According to r2SCAN ΔSCF on r2SCAN+rVV10 geometries, a B atom (bonded to 3 H, and to Si and 2 Ti of the surface) of intact adsorbed BH3 on bare C54-TiSi2(001) (coverage 0.64 per nm²) (remark: not checked against measurements; the thin slab distorts; the surface is metastable, as it has a lower form; a bond of the surface opens) has a core-level B 1s binding-energy shift (relative to B bonded to 3 H in gaseous BH3, after adding the adsorbate-free surface's work function) of -6.05 eV, an initial-state part of the B 1s shift (relative to B bonded to 3 H in gaseous BH3, after adding the adsorbate-free surface's work function) of -1.38 eV and a final-state (screening) part of the B 1s shift (relative to B bonded to 3 H in gaseous BH3, after adding the adsorbate-free surface's work function) of -4.67 eV.
According to r2SCAN ΔSCF, C on B's site next to O on N's site in h-BN in P63/mmc (at the measured lattice, charge 0, atom: B with 1 O at 1.39 Å and 2 N at 1.44 to 1.46 Å, 1.4 Å from the defect) (remark: such values missed their lab check, which had only other elements) has a core-level B 1s binding-energy shift (relative to the perfect crystal) of 0.88 eV, an initial-state part of the B 1s shift (relative to the perfect crystal) of 0.74 eV and a final-state (screening) part of the B 1s shift (relative to the perfect crystal) of 0.14 eV.
At the r2SCAN ΔSCF level, a substitutional B impurity at the C site next to a substitutional vanadium impurity at the Si site in 4H-SiC (4H polytype, charge 0, on the C site with 4 Si at 1.89 Å and the Si site with 4 C at 1.88 to 1.89 Å, atom: B with 1 V at 1.94 Å and 3 Si at 1.95 Å, part of the defect) (remark: such values missed their lab check, which had only other elements) shows a core-level B 1s binding-energy shift (relative to B on Si's site at charge -1) of -2.95 eV, an initial-state part of the B 1s shift (relative to B on Si's site at charge -1) of -2.48 eV and a final-state (screening) part of the B 1s shift (relative to B on Si's site at charge -1) of -0.47 eV.
According to r2SCAN ΔSCF on r2SCAN+rVV10 geometries, a B atom (bonded to 3 F, and to O of the surface) of intact adsorbed BF3 on hydroxylated (0001) slab of wurtzite ZnO (bridging OH: 5.6 nm⁻²) (surface concentration Γ = 0.92 nm⁻²) (remark: not checked against measurements; the slab has an unscreened polarization field; a bond of the surface opens) has a core-level B 1s binding-energy shift (relative to B bonded to 3 F in gaseous BF3) of -5.68 eV, an initial-state part of the B 1s shift (relative to B bonded to 3 F in gaseous BF3) of -3.19 eV and a final-state (screening) part of the B 1s shift (relative to B bonded to 3 F in gaseous BF3) of -2.49 eV.
At the r2SCAN ΔSCF on r2SCAN+rVV10 geometries level, a B atom (in B2H6; bonded to 4 H) of reacted B2H6 (rearranged) on bare MgO(100) (coverage 0.71 per nm²) (remark: not checked against measurements; other products may be lower) shows a core-level B 1s binding-energy shift (relative to B bonded to 4 H and B in gaseous B2H6) of -3.72 eV, an initial-state part of the B 1s shift (relative to B bonded to 4 H and B in gaseous B2H6) of -2.00 eV and a final-state (screening) part of the B 1s shift (relative to B bonded to 4 H and B in gaseous B2H6) of -1.72 eV.
According to HSE06 ΔSCF on r2SCAN+rVV10 geometries, a B atom (in BBr2; bonded to 2 Br, and to O of the surface) of the adsorbed product of the step O-H* + BBr3 → O-BBr2* + HBr on hydroxylated α-cristobalite SiO₂(101) (single silanols, 4.9 OH/nm²) (surface concentration Γ = 0.61 nm⁻²) (remark: not checked against measurements; the product may have lower forms) has a core-level B 1s binding-energy shift (relative to B bonded to 3 Br in gaseous BBr3) of -0.47 eV.
According to HSE06 ΔSCF on r2SCAN geometries, the B–Li complex (B_Ga–Li_Ga) in Ga1 N1 (charge -2, atom: B with 4 N at 1.55 to 1.71 Å, part of the defect) (remark: such values missed their lab check, which had only other elements) has a core-level B 1s binding-energy shift (relative to B on Ga's site at charge 0) of -1.01 eV.
At the r2SCAN ΔSCF on r2SCAN+rVV10 geometries level, a B atom (bonded to 3 C, and to O of the surface) of intact adsorbed BMe3 on Ir(111), with a quarter layer of O in fcc hollows (2×2) (coverage 0.98 per nm²) (remark: not checked against measurements) shows a core-level B 1s binding-energy shift (relative to B bonded to 3 C in gaseous BMe3, after adding the adsorbate-free surface's work function) of -2.69 eV, an initial-state part of the B 1s shift (relative to B bonded to 3 C in gaseous BMe3, after adding the adsorbate-free surface's work function) of 0.00 eV and a final-state (screening) part of the B 1s shift (relative to B bonded to 3 C in gaseous BMe3, after adding the adsorbate-free surface's work function) of -2.69 eV.
According to RPBE ΔSCF on r2SCAN+rVV10 geometries, a B atom (in B2H5; bonded to 3 H and B, and to 3 Cu of the surface) of the adsorbed product of the step B2H6 → H* + B2H5* (B2H6 dissociates at its B-H bond) on bare Cu(111) (coverage 1.14 per nm²) (remark: not checked against measurements; the product may have lower forms) has a core-level B 1s binding-energy shift (relative to B bonded to 4 H and B in gaseous B2H6, after adding the adsorbate-free surface's work function) of -2.55 eV.
According to PBEsol ΔSCF on r2SCAN+rVV10 geometries, a B atom (bonded to 3 Cl, and to N of the surface) of intact adsorbed BCl3 on TiN(111) slab capped by a complete layer of NH in place of the next N plane (surface concentration Γ = 1.08 nm⁻²) (remark: not checked against measurements; an idealized termination) has a core-level B 1s binding-energy shift (relative to B bonded to 3 Cl in gaseous BCl3, after adding the adsorbate-free surface's work function) of -4.93 eV.